First-principles data

| formula | symmetry | system | experimental value | method | remark | result |
|---|---|---|---|---|---|---|
| Nd2O3 | P-3m1 | (01-11) surface | - | DFT (r2SCAN) | on (01−11), C next to Nd, H to Nd and O | r2SCAN CH4(g) dissociative chemisorption barrier 0.58 eV; dissociation barrier of adsorbed CH4 (r2SCAN) 0.76 eV; ETS for CH4 dissociation in r2SCAN 0.58 eV |
| Gd4O3(O2)3 | Cm | - | - | hybrid DFT (HSE06) | - | computed electronic band gap 4.6 eV |
| InAsS4 | I-4 | - | - | r²SCAN+rVV10 | - | density 3.48 g cm⁻³; energy above the convex hull of competing phases 84 meV atom⁻¹; cohesive energy of the solid 3.31 eV/atom |
| tetragonal CaNi4Ge2 | #140 | - | - | DFT (r2SCAN) | - | bulk modulus K 141 GPa |
| orthorhombic CdBrCl | #62 | - | - | r²SCAN+rVV10 | - | DOS effective mass of electrons mde 0.32 m₀; DOS effective mass md* for holes 2.82 m₀; minimum energy separation to the next conduction band for states near the CBM 0.91 eV; electron effective mass in the lightest direction 0.30 m₀; heaviest principal electron mass 0.34 m₀; energy separation between the CBM and the opposite-spin conduction band edge 0.00 eV |
| tetragonal TiWCo6 | #123 | - | - | DFT (r2SCAN) | - | modulus of elasticity in shear 104 GPa; E 273 GPa |
| orthorhombic Ti4TaN5 (1 0 5) | #71 | - | - | the study of adsorption in HSE06 (starting from r²SCAN's structures) | - | HSE06 adsorption energy of Cl -2.08 eV; HSE06 adsorption energy of OH -1.34 eV; difference in adsorption energy (Cl minus OH) at the HSE06 level -0.74 eV |
| trigonal Mg3Sn3Sb2I12 (0001) | #156 | - | - | r²SCAN+rVV10 | - | specific surface energy 0.1 J/m² |
| triclinic ZnAl3SnP5 | #1 | - | - | derived from HSE06, and from the study of doping limits (r²SCAN, against HSE06's band edges) | - | doping-limit window width 0.93 eV |
| triclinic CuAu7(SeO3)8 | #1 | - | - | hybrid DFT (HSE06) | - | computed electronic band gap 1.2 eV |
| tetragonal CsNi12CuZn9As2 | #123 | - | - | DFT-PBEsol | - | magnetic moment per atom 0.0 Bohr magnetons per atom |
| GaS | R-3m | - | GaS (P63/mmc): bulk modulus = 37 GPa | r²SCAN+rVV10 | - | bulk modulus K 36 GPa |
| cubic WFeSi | #216 | - | - | DFT (r2SCAN) | - | magnetic moment per atom 0.0 Bohr magnetons per atom |
| orthorhombic Be3GePN5 | #33 | - | - | DFT (r2SCAN) | - | volume 8 A^3/atom |
| cubic Co2TaGa | #225 | - | - | DFT (r2SCAN) | - | magnetic moment per atom 0.5 Bohr magnetons per atom |
| tetragonal CaY2Cu2 | #127 | - | - | DFT (r2SCAN) | - | ΔEf -0.1 eV/atom |